Computed values

Within DFT (PBE), the (10-10) surface of AlB2-type BaGa2 (space group P6/mmm) is found to have a workfunction of 2.26 eV.

ScIn(PO4)2 (space group I-4m2) was studied in DFT (r2SCAN), where its calculated VBM–CBM gap equals 4.78 eV.

Within r2SCAN+rVV10, BaTlGeH (space group P3m1) is found to have a mass density of 7.14 g cm⁻³, an E_compound − E_competing phases of 63 meV/atom and an atomization energy per atom of 3.17 eV atom⁻¹.

Within DFT (r2SCAN), Nb5P4 (space group I4/m) is found to have a net magnetization of 0.00 μ_B/atom.

A (10-10)-oriented surface of PON (space group P32) was studied in DFT (r2SCAN), where its surface formation energy equals 1.37 J m⁻².

Within r2SCAN+rVV10, PbIBr (space group P-3m1) is found to have a heat of formation of -0.87 eV atom⁻¹.

Ir(111) covered with a layer of Rh3Ru was studied in our DFT code (PBE), where its d-band centre position E_d equals -2.06 eV, its lowest energy of exchange with the subsurface layer equals -0.33 eV, its overpotential for oxygen electroreduction equals 1.60 V and its overpotential for HER equals 0.31 V.

Within hybrid DFT (HSE06), Cu2SiTe3 (space group Cc) is found to have a calculated VBM–CBM gap of 0.87 eV.

the CH3/CN-functionalized Ge(111) surface (coverages of ⅔ and ⅓, respectively) at a strain of +1% was studied in DFT (PBEsol), where its grafting energy E_graft equals 0.237 eV per site.

Within DFT (r2SCAN), a (110)-oriented surface of LiPaRh2 (space group Fm-3m) is found to have a surface formation energy of 1.03 J m⁻².

Ga3InAs4 subjected to a strain of +0.8% was studied in VASP (mBJ), where its log10 of the direct electron-electron-hole Auger recombination coefficient equals -30.19 cm⁶/s and its energy offset of the lowest satellite valley (X or L) equals 0.471 eV.

KSrBi2O6 (space group P21/m) was studied in DFT (r2SCAN), where its heat of formation equals -1.65 eV atom⁻¹.

A (0001)-oriented surface of LiMoN2 (space group R3m) was studied in r2SCAN+rVV10, where its surface formation energy equals 1.38 J m⁻².

Within hybrid DFT (HSE06), threefold F in HfO2, 3 nm on 1.6 nm of SiO2 with a dipole of +0.2 V is found to have a binding energy E_b of 0.000 eV.

ThPtAlGe2 (space group I4mm) was studied in r2SCAN+rVV10, where its heat of formation equals -0.74 eV atom⁻¹.

Within DFT (r2SCAN), AcSi2P2N7 (space group Pmn21) is found to have a mass density of 5.17 g cm⁻³, an E_compound − E_competing phases of 70 meV/atom and an atomization energy per atom of 5.59 eV atom⁻¹.